Computed values

Q: What does rev-vdW-DF2 give for the reaction MoO2Br2* + B* → MoO2Br* + BBr* on Mo(110) (remark: this method puts whole depositions too far uphill)?
A: The reaction energy (each species adsorbed separately) is 0.69 eV.

Q: What does ωB97M-V/SMD//B3LYP-D4 give for the first transition state (TS1) in the aqueous reaction of F⁻ with YCl₂(H₂O)-OY(OH)₂(H₂O) (Y₂O₃ model cluster, Y-O scission) (3 further explicit waters, etchant at 1 mol/L, a path on which the metal first binds the new group; at this point: Y-F forms)?
A: The Y-O Wiberg bond order (bond to the leaving group) is 0.45, the intrinsic atomic orbital charge on the central Y is 1.19 e, the intrinsic atomic orbital charge on the leaving O is -0.84 e and the Y-F Wiberg bond order (forming bond) is 0.13.

Task: estimate the PBE0-D3(BJ)//ωB97X-D3(BJ) result for the gas-phase dissociation nBu → C2H5 + C2H4 (parent molecule: butyl radical) (remark: not checked against measurements).
Answer: bond dissociation energy at 0 K 1.08 eV

Q: What does PBEsol on r2SCAN geometries give for the anti-phase boundary on the (110) plane in S1 Zn1 (space group F4̄3m, #216) (after sliding sideways from the ideal structure, under 3% tensile strain along the plane's normal, counting the work against that constant stress) (remark: not checked against measurements)?
A: The fault energy is 2271 mJ/m².

Q: What does r2SCAN on r2SCAN+rVV10 geometries give for a free-standing (001) slab of tetragonal (P42/nmc) ZrO₂ with 6 cation layers (indexed on a 3.6 × 3.6 × 5.2 Å cell, with 1 H2O taken up on each face per 26 Å² cell) (remark: not checked against measurements)?
A: The energy of the crystal that it was cut from relative to the bulk monoclinic (P21/c) phase is 79.8 meV per cation.

Task: estimate the r2SCAN result for cleavage along a (111) plane doped with Ga at Si sites in Si (space group Fd3̄m, #227) (1.95 Ga per nm² or 1 per 4 primitive cells of the plane, neutral cell, cut between atomic planes 2.36 Å apart, with Ga in the crystal before cleaving).
Answer: Bader charge of Ga 0.14 e, shortest Ga-Si distance 2.377 Å and expansion normal to the sheet 0.04 Å

Q: What does PBE0-D3(BJ) give for the gas-phase reaction SnMe3(OiPr) → SnHMe3 + Me2CO (remark: not checked against measurements)?
A: The activation enthalpy at 298 K (one step) is 186.1 kJ/mol and the activation entropy at 298 K and 1 bar (one step) is -14 J/(mol K).

Task: estimate the ωB97M-V//r2SCAN+rVV10 result for the reaction pyridine → C5H4N* + H* (by C-H scission) on native oxide of tungsten, modeled as amorphous WO₃ with 4.1 OH per nm² (1.46 nm² cell) (remark: not checked against measurements; one patch of a glass that a learned potential made).
Answer: reaction energy (from the separated reactants to the adsorbed products) 0.37 eV

Q: What does PBEsol give for the band of the bend of OH bonded to two Hf (the lower in wavenumber of 2 such; one mode per cell) at the reacting site after the step O-H* + O-HfCl3* → (O)2HfCl2* + HCl (earlier: HfCl4 binds at O-H and loses Cl as HCl) on hydroxylated monoclinic HfO₂(1̄11) with terminal and bridging OH densities of 2.3 and 2.3 nm⁻² respectively (1.3 nm² cell) (remark: not checked against measurements; the product may have lower forms)?
A: The infrared intensity (per cell, field normal to the surface) is 15 km/mol.

Task: estimate the r2SCAN result for an O atom (bonded to 2 In and 1 Zn; 3.13 Å from the defect) at an O vacancy holding one H (charge -1; as H on metal; the missing O was bonded to 3 In and 1 Zn; nearest metals Ga at 1.7 Å, In at 1.7 Å, In at 2.5 Å, In at 2.9 Å and Zn at 3.2 Å) in amorphous In-Ga-Zn-O (In:Ga:Zn = 4:1:1) (remark: not checked against measurements; a learned potential made the glass; metals trap two of the electrons, and in HSE06 such forms are almost never as stable as charge +1; without the cell's charged background, about 0.2 eV higher per unit of positive charge; with the core hole its sign may differ).
Answer: initial-state O 1s binding-energy shift (relative to its element's mean in the defect-free film) 0.04 eV and initial-state O 1s binding-energy shift (relative to the same atom without the defect) 0.16 eV

Q: What does r2SCAN+rVV10 give for the reaction C (second layer) + Ge (top layer) → C (top layer) + Ge (second layer) (direct exchange between the top two layers; the two bonded atoms swap places directly, with no adatom or vacancy to help) on clean Si(001)-2×1, with its top layer of Ge (2.36 nm² cell) (remark: not checked against measurements)?
A: The reaction energy is 0.13 eV.

Task: estimate the ωB97M-V//ωB97X-D3(BJ) result for gaseous ZnEt2(OMe2) (name: (dimethyl ether)diethylzinc) (remark: more diffuse functions might bind the anion more; the ion is at best metastable).
Answer: Zn 4s share of the extra electron's orbital in the fragmented anion 28 %, C 2p share of the extra electron's orbital in the fragmented anion 13 %, C 2s share of the extra electron's orbital in the fragmented anion 7 %, share of the extra electron's orbital in the fragmented anion that lies outside the free atoms' occupied shells 48 % and root-mean-square radius of the extra electron's orbital in the fragmented anion 3.0 Å

Q: What does r2SCAN + Landauer transport give for the hcp Ru(0001) / about 7 Å of melt-quenched RuO2 / hcp Ru(0001) junction (the lowest in energy of 3 small samples, listed from the bottom up, close-packed rows parallel) (remark: this method missed its lab check on sharp joins of pure metals; a learned potential made the glass; the film has reacted with the leads)?
A: The specific resistance is 3.84 fΩ m², the mean electron reflection probability is 86.7 % and the Landauer conductance per area is 0.2256 ×10¹⁵ S/m².

Task: estimate the PBEsol ΔSCF on r2SCAN+rVV10 geometries result for a B atom (in BCl2; bonded to 2 Cl, and to Co of the surface) of reacted BCl3 (split into BCl2 (on Co and Si) and Cl (on Co and Si)) on bare CoSi2(111), ending in a Si-Co-Si trilayer (coverage 0.91 per nm²) (remark: its lab check passed, but had no case like this; other products may be lower).
Answer: core-level B 1s binding energy (from the Fermi level, calibrated to one measured line) 190.84 eV

Q: What does harmonic transition-state theory on RPBE//rev-vdW-DF2 give for CNH₂* dissociation into NH₂* and C* on the Si-terminated PtSi(011) surface (lattice parameters b < a < c) (remark: the surface itself rearranges; a much lower path may exist)?
A: The log10 of the forward rate constant in s⁻¹ (200 °C) is -6.7, the log10 of the forward rate constant in s⁻¹ (300 °C) is -3.3, the log10 of the forward rate constant in s⁻¹ (400 °C) is -0.9 and the log10 of the backward rate constant in s⁻¹ (300 °C, per site at unit coverages) is -2.8.

Q: What does rev-vdW-DF2 give for Hf_Al in CoAl(110) (Al/Co-terminated, site depth 4.1 Å)?
A: The height of Hf above the clean surface's top atoms is -4.07 Å, the displacement of Hf from the lattice site is 0.05 Å, the distance from Hf to the nearest Co is 2.51 Å, the distance from Hf to the nearest Al is 2.87 Å, the Bader charge of Hf is 1.21 e and the largest displacement of a host atom is 0.12 Å.

Q: What does HSE06 on r2SCAN geometries give for an O atom (bonded to 3 In and 1 Zn; 2.65 Å from the defect) at an O vacancy holding one H (charge +1; as H on metal; the missing O was bonded to 3 In and 1 Ga; nearest metals In at 2.1 Å, In at 2.2 Å, Ga at 2.3 Å, In at 2.3 Å and Ga at 3.3 Å) in amorphous-phase InGaZnO₄ (remark: such values missed their lab check; a learned potential made the glass)?
A: The quadrupole coupling C_Q of ¹⁷O is 4.50 MHz.

Q: What does r2SCAN+rVV10//rev-vdW-DF2 give for the reaction dmpd* + O* → CH3C(CH)CHC(CH2)CH3* + OH* on Ru(0001) (dmpd: 2,4-dimethylpentadienyl) (remark: the same calculation in rev-vdW-DF2 missed its lab check)?
A: The activation barrier from the separately adsorbed reactants is 1.54 eV.

Task: estimate the r2SCAN on r2SCAN+rVV10 geometries result for an unsupported 6-cation-layer HfO₂ (1̄11) slab cleaved from the monoclinic P21/c phase (2×1 cell, bare, doped with 2 Al for Hf and 1 O vacancy per 87 Å² cell, dopants in the outermost cation layer) (remark: not checked against measurements).
Answer: solution energy (taking up corundum and giving off monoclinic HfO2) 0.679 eV per Al and change on doping in the vacuum-level step (face near the dopants minus far face) -0.46 eV

Q: What does transition-state theory on rev-vdW-DF2//r2SCAN+rVV10 give for the reaction O-H* + Ru(dmpd)2 → O-Ru(dmpd)* + Hdmpd (Ru(dmpd)2 = bis(2,4-dimethylpentadienyl)ruthenium) on Cu₂O(100) with a bridging OH density of 5.6 nm⁻², as a model of the native oxide on Cu (1.43 nm² cell, gas at 10 Pa) (remark: this method missed its lab check on sticking probabilities; the saddle may be that of another motion)?
A: The log10 of the net rate per site in s⁻¹, ignoring competing reactions (150 °C) is -6.1, the log10 of the net rate per site in s⁻¹, ignoring competing reactions (250 °C) is -5.1, the log10 of the net rate per site in s⁻¹, ignoring competing reactions (350 °C) is -4.4 and the log10 of the net rate per site in s⁻¹, ignoring competing reactions (450 °C) is -3.8.

Q: What does LDA give for wurtzite-structure AlN with 8.33% of its cation sites occupied by B ((0001) film at -1% biaxial strain, one quasi-random Al44B4N48 cell, uniform polarization reversal through the layered hexagonal structure)?
A: The spontaneous polarization (half the charge switched along c) is 145.0 μC/cm².

Q: What does scalar-relativistic PBE0 give for an isolated pair of neutral Kr and Hf atoms (lowest electronic state found, head-on collision, by centre-of-mass energy) (remark: not checked against measurements)?
A: The distance of closest approach (at 300 eV) is 0.925 Å, the distance of closest approach (at 1000 eV) is 0.680 Å and the distance of closest approach (at 3000 eV) is 0.503 Å.

Task: estimate the HSE06-D3(BJ)//r2SCAN+rVV10 result for the reaction Ru(tmm)(CO)3 → Ru(tmm)(CO)2* + CO (Ru(tmm)(CO)3 = tricarbonyl(trimethylenemethane)ruthenium) at a full inhibitor layer of aniline (bound by aniline → C6H6N* + H*; 1.4 per nm²), less one molecule per cell, on dried amorphous SiO2, with strained, exposed Si and 1.4 free OH per nm² (1.45 nm² cell) (remark: not checked against measurements; an unconfirmed saddle; one patch of a glass that a learned potential made; the slab has a lower form).
Answer: transition-state energy (relative to the separated reactants) 1.16 eV, activation barrier (from the adsorbed state) 1.89 eV and shift of the transition-state energy by the inhibitor (inhibited less uninhibited surface, each at its best site) 0.01 eV

Task: estimate the RPBE//rev-vdW-DF2 result for the reaction MoO2Cl2* + Si* → MoO2Cl* + SiCl* on Si-terminated tetragonal MoSi2(112) precovered with 16.9 Si per nm² (1.24 nm² cell) (remark: the surface itself rearranges; the layer rearranges into a lower form than its reference; the layer has a lower arrangement that the search missed; the barrier may be too low, as DFT didn't follow the whole path; DFT didn't follow the whole path).
Answer: activation barrier from the separately adsorbed reactants 0.77 eV

Task: estimate the r2SCAN-D4//ωB97X-D3(BJ) result for the reactant complex of the gas-phase protolysis ScCl3 + H2O2 → Sc(OOH)Cl2 + HCl (singlet) (remark: not checked against measurements).
Answer: enthalpy at 298 K relative to the separated reactants -114.7 kJ/mol

Q: What does r2SCAN give for Al1 Ru1 (space group Pm3̄m, #221) (under a constant hydrostatic pressure of 8 GPa, in tension along [100], other stresses relaxed, stress and strain counted from the hydrostatic state)?
A: The true tensile stress (at 15% tensile strain) is 28.4 GPa, the true tensile stress (at 16.3% tensile strain) is 29.4 GPa, the true tensile stress (at 17.5% tensile strain) is 28.6 GPa, the true tensile stress (at 18.1% tensile strain) is 27.9 GPa, the true tensile stress (at 18.8% tensile strain) is 26.9 GPa and the true tensile stress (at 20% tensile strain) is 25.2 GPa.

Task: estimate the HSE06 on r2SCAN geometries result for an H atom (neighbours In at 1.75 Å (which has 3 O), In at 1.90 Å (4 O); nearest O at 2.31 and 2.71 Å) at interstitial H (charge -1; as H on metal; nearest metals In at 1.7 Å, In at 1.9 Å, In at 2.7 Å, In at 2.8 Å and In at 3.4 Å) in non-crystalline In-Zn oxide of metal composition In:Zn = 1:1 (remark: such values missed their lab check, which had only other elements; a learned potential made the glass; usually not the lowest form at this charge).
Answer: quadrupole coupling C_Q of ²H 0.076 MHz and field-gradient asymmetry η 0.32

Task: estimate the CCSD(T)//ωB97X-D3(BJ) result for the gas-phase dissociative electron attachment e⁻ + ZnEt(NHMe) → ZnEt⁻ + NHMe (remark: not checked against measurements).
Answer: thermochemical threshold energy at 0 K 2.53 eV

Q: What does r2SCAN-D4//ωB97X-D3(BJ) give for the gas-phase silylation reaction TiF₄ + SiH₄ → Ti(SiH₃)F₃ + HF (remark: not checked against measurements; the saddle lies below the separated products)?
A: The activation enthalpy at 298 K (from separated reactants, singlet path) is 190.8 kJ/mol.

Task: estimate the r2SCAN+rVV10 result for one NO molecule in organosilicate glass (SiCOH) with one methyl group to three Si (modelled as Si30C10O55H30) (at one cell's lowest site, centred 2.2 Å from the nearest atom of the undisturbed glass, closest contact O to H 2.57 Å) (remark: not checked against measurements; the glass is a bond-switching model; the search can miss sites where the gas takes an electron or reacts; a lower site may be missing).
Answer: solution energy (from the free gas, negative if bound) -0.29 eV and zero-point correction to the solution energy 0.03 eV

Task: estimate the ωB97M-V//ωB97X-D3(BJ) result for the gas-phase dissociation MgEt(NH2)⁻ → Mg(NH2) + C2H5⁻ (remark: not checked against measurements).
Answer: dissociation energy at 0 K 2.80 eV

Task: estimate the scalar-relativistic PBE0 result for a pair of neutral Kr and Sb atoms in vacuum (lowest electronic state found, relative to the separate atoms) (remark: not checked against measurements).
Answer: interaction energy (0.7 Å apart) 928.9 eV, interaction energy (0.8 Å apart) 566.6 eV, interaction energy (0.9 Å apart) 352.3 eV, interaction energy (1 Å apart) 227.5 eV, interaction energy (1.1 Å apart) 152.2 eV and interaction energy (1.2 Å apart) 104.4 eV